Calculated properties

* La2Mg7 in R-3m: r2SCAN PDOS(EF) of lanthanum 5d orbitals per eV per atom of La 1.69, PDOS(EF) of lanthanum 4f orbitals per eV per atom of La 0.13